{"compound": "Au4Al", "space_group": "I4/m", "system": "neutral Al-on-Au antisite, 25-atom cell, Au-rich", "method": "r2SCAN meta-GGA", "remark": "doubtful: it includes the strain energy of another functional's geometry", "formation energy [eV]": 0.56}
{"compound": "FeCoP4", "space_group": "P2/m", "system": "neutral P-site vacancy (next to 1 Co, 2 Fe and 1 P), 24-atom cell, from the pure elements", "method": "WC", "remark": "doubtful: it includes the strain energy of another functional's geometry", "formation energy [eV]": 3.38}